Computed values

DFT-r2SCAN run on LaPt₄Sn (space group F4̄3m, no. 216) finished: plasma frequency = 3.37 eV, rms Fermi velocity = 3.53 ×10⁵ m/s, resistivity times mean free path = 16.4 ×10⁻¹⁶ Ω m²
DFT-r2SCAN run on SrAu₅Si₂ (space group Immm, no. 71) finished: plasma frequency = 4.83 eV, rms Fermi velocity = 7.72 ×10⁵ m/s, resistivity times mean free path = 17.1 ×10⁻¹⁶ Ω m², lowest plasma frequency = 4.61 eV, highest plasma frequency = 4.97 eV, resistivity times mean free path along best axis = 16.1 ×10⁻¹⁶ Ω m²